Simulation summary

Within TASK, As on Si's site near the interface of SiO2 on Si(001) (model 3) (distance to interface 2 = 1.6 Å, in a-SiO2, O coordination number 4) (remark: one site in one model; the same calculation in HSE06 missed its lab check) is found to have a thermodynamic transition level ε(0/-1) relative to the Si valence band maximum of 0.76 eV.
a silicon vacancy near the interface of HfO2/SiO2 on the (001) surface of Si (7.2 Å inside the Si from Si/SiO2 interface 1 (top (001) face of Si), site with 4 bonds to Si) was studied in HISS (remark: one site in one model; a nearby site is lower; a lower state of another sort isn't counted; the same calculation in HSE06 missed its lab check), where its thermodynamic transition level ε(+1/0) relative to the Si valence band maximum equals 0.55 eV.